## PdNi2B (Cmcm), -0.5% biaxial strain in the (001) plane
WC results
theoretical band gap: 0.00 eV

## Na2La2SbCl5 (I4/mmm)
GW (G₀W₀@r2SCAN) results
theoretical band gap: 0.65 eV

## BaSrAu3Pb4As (Pmm2, orthorhombic)
HSE06 results
theoretical band gap: 0.00 eV

## Ti4O5 (I4/m), +1% biaxial strain in the (001) plane
LDA results
theoretical band gap: 0.00 eV